Calculated properties

orthorhombic TiV3O8 (space group Immm) / PBEsol / formation energy: -2.6 eV/atom
monoclinic Na2AlGaP2H2 (space group Cm) / r²SCAN / mean distance from Al to its nearest neighbour: 1.661 Å / mean distance from Ga to its nearest neighbour: 1.638 Å
monoclinic Zr6C5 (space group C2/m), neutral vacancy on the C sublattice (site 1 of 3), 33-atom cell / r²SCAN / mean outward shift of the defect site's first shell of neighbours: 0.084 Å / largest shift of a host atom: 0.120 Å
YScPd4Sn2 (space group R-3m), (11-20) surface, 6.9 Å film / LDA / work function: 3.8 eV
Ag2AlBO4 (space group I-4) / r²SCAN+rVV10 / volume: 11 Å³/atom
Chevrel-phase Mo6BiSe8, substitutional Br impurity at the Se site (4-fold site), 1 in 16 / r²SCAN+SOC (remark: doubtful: it includes the strain energy of another functional's geometry) / substitution energy: 0.0 eV
cubic Mn4Ru4Rh4Si3Ge (space group P-43m) / PBEsol / calculated band gap: 0.0 eV
cubic Zr4Ru7Si6 (space group Im-3m), substitutional Hf impurity at the Zr site, 1 in 8 / OFR2 (remark: doubtful: it includes the strain energy of another functional's geometry) / substitution energy: 0.0 eV
Mg2Hg2ZnS5 (space group Cm), Te substituting for S (next to 2 Hg, 1 Mg and 1 Zn), 1 in 15 / vdW-DF3-opt1 / calculated widest gap near the Fermi level: 0.838 eV / calculated gap between filled and empty levels: 0.838 eV
orthorhombic Sc7Si2Te2 (space group Imm2), substitutional P impurity at the Te site (7-fold site), 1 in 6 / SevenNet-l3i5 (machine-learned potential) / substitution energy: -0.6 eV
tetragonal Y2Au2Bi (space group P4/mbm), (101) surface, 10.3 Å film / EV93 / work function: 2.9 eV
orthorhombic BaScAgS2Se (space group Cmcm), substitutional Co impurity at the Ag site, 1 in 6 / r²SCAN / lattice constant a: 4.028 Å / lattice constant b: 13.91 Å / lattice constant c: 10.20 Å / mean distance from the doped site to its 4 nearest neighbours: 2.344 Å / change in volume per atom: -0.936 %
monoclinic SnSi9 (space group Cm), substitutional P impurity at the Si site (site 1 of 5), 1 in 27 / r²SCAN / lattice constant a: 6.777 Å / lattice constant b: 19.57 Å / lattice constant c: 3.922 Å / mean distance from the doped site to its 4 nearest neighbours: 2.358 Å / change in volume per atom: -0.837 %
y-Y2Si2O7, substitutional Ge impurity at the Si site (site 1 of 2), 1 in 8 / HSE06 / calculated widest gap near the Fermi level: 6.743 eV / calculated gap between filled and empty levels: 6.743 eV
tetragonal TiV27Co4 (space group I4/mmm) / optB88-vdW / density of states within about 0.4 eV of the Fermi level: 1.363 states/eV per atom
cubic V2Al3 (space group P4132), (001) surface, 10.0 Å film / HSEsol / work function: 4.2 eV
HT-TiPtGe (space group Pnma) / r²SCAN+SOC / calculated band gap: 0.0 eV
monoclinic Na2HOBr (space group P21/m), (010) surface, 5.6 Å film / r²SCAN / electron affinity: 1.6 eV
orthorhombic CuPS (space group Pnma), (010) surface, 5.3 Å film / LDA / calculated band gap: 1.2 eV
YScAl2N4 (space group R3m) / r²SCAN / volume: 11 Å³/atom
TaNbW6 (space group Imm2), (010) surface, 9.0 Å film / r²SCAN / work function: 4.7 eV
monoclinic Ca2LaCu4Ga2 (space group C2/m), (110) surface, 7.8 Å film / HSE12 / work function: 3.2 eV
tetragonal Sc2AuAg3 (space group P4mm), substitutional Ga impurity at the Au site, 1 in 4 / vdW-DF3-opt2 / density of states within about 0.4 eV of the Fermi level: 0.361 states/eV per atom
tetragonal Mo5Ag2 (space group I4/mmm), neutral antisite Mo on the Ag sublattice, 35-atom cell / r²SCAN / mean outward shift of the defect site's first shell of neighbours: -0.026 Å / largest shift of a host atom: 0.089 Å
orthorhombic CrCoP (space group Pnma), (001) surface, 6.6 Å film / r²SCAN (remark: doubtful) / work function: 4.1 eV
cubic Cr4SnS8 (space group F-43m), (001) surface, 10.0 Å film / HSE12s / net magnetic moment: 0.9 μB/atom
CaMoSiO5 (space group C2/c), Al substituting for Si, 1 in 4 / r²SCAN / net spin moment of the cell: 7 μB / largest spin moment on one atom: 1.087 μB
hexagonal Ta2NbWS8 (space group P-6m2), neutral H interstitial, 36-atom cell, from the pure elements / HSE06+D3(BJ) (remark: doubtful: it includes the strain energy of another functional's geometry) / formation energy: -0.8 eV
triclinic In3GaPSb3 (space group P1) / r²SCAN / calculated gap between filled and empty levels: 0.090 eV
orthorhombic ZrTa2N4 (space group Cmcm), neutral vacancy on the N sublattice (next to 2 Ta and 2 Zr), 42-atom cell, from the pure elements / r²SCAN / formation energy: 3.1 eV
CaCoMnGe2 (space group I-4m2), neutral Co vacancy, 25-atom cell, from the pure elements / PBEsol / formation energy: 1.5 eV
rhombohedral In3Te (space group R-3m), neutral H interstitial, 28-atom cell / LDA / density of states within about 0.4 eV of the Fermi level: 0.390 states/eV per atom